First-principles data

formula, symmetry, theory, remark, heat of formation [eV/atom]
MgS2SeZn2, "I4mm, no. 107", HSE, doubtful: it includes the strain energy of another functional's geometry, -0.9
NiZnAs, Pmn21, PET-OMat-S (machine-learned potential), -, -0.2
PoSZr, "Pnma, no. 62", r2SCAN+D3(BJ), -, -1.3
CdMgTe6Zn4, "P3m1, no. 156", HSE, -, -0.7